Computed values

Q: What does TASK give for near-interface O vacancy in Al₂O₃/In₀.₅Ga₀.₅As(110) (0.3 Å into the amorphous Al2O3 from interface 1, the upper (110) face of In0.5Ga0.5As against Al2O3, at a site bonded to 2 Al + 1 Ga) (remark: one site in one model; one charge is only metastable; includes a wider rearrangement of the stack; the carrier is trapped on other atoms nearby; not converged with the cell's size; the same calculation in HSE06 missed its lab check)?
A: The thermodynamic charge transition level ε(+1/0) referenced to the In₀.₅Ga₀.₅As valence band maximum is -0.21 eV.